We ran r²SCAN+U shifted to the HSE06 gap on TlAlVF$_{6}$ [Imma, no. 74] and found that its refractive index n along [100] at λ = 589 nm is 1.62, its refractive index for 589 nm light polarised parallel to the b-axis is 1.62 and its index of refraction for c-polarized light (589 nm) is 1.63.